DFT results

* Al$_3$La$_2$SiZn$_4$ (P$\bar{4}$m2, no. 115), neutral vacant silicon site, simulation box of 40 atoms: r2SCAN meta-GGA average outward movement of the atoms coordinating the defect site -0.035 Å, maximum change in position of a host atom 0.065 Å